DFT results

Ru diffusion along the Σ5 (001) twist grain boundary in fcc Rh by r2SCAN meta-GGA (remark: this method missed its lab check) → energy of substitutional Ru relative to the lowest-energy Ru configuration there 0.00 eV, energy of the Ru–vacancy complex on Rh sites above the most stable Ru configuration there 1.33 eV, energy of the Ru interstitial/interstitialcy relative to the lowest-energy Ru configuration there 1.70 eV
Ru hopping along the coincidence-site interface of Cu(111) with Si-terminated cubic 3C-SiC(111), 13:9 heterointerface supercell, azimuthal angle 13.9°, misfit strain of -1.4% and -1.4% accommodated in SiC by r2SCAN meta-GGA (remark: this method missed its lab check; an idealized interface) → energy of substitutional Ru relative to the lowest-energy Ru configuration there 0.00 eV